Computed values

Task: estimate the r2SCAN result for hexagonal ZnS (space group P6_3mc) (B4 structure, tensile axis ∥ [0001], uniaxial stress state).
Answer: min. Zn-S distance at max. stress (neighbors defined at zero strain) 2.35 Å and largest separation of initially neighbouring zinc and sulfur atoms at the highest stress reached 2.62 Å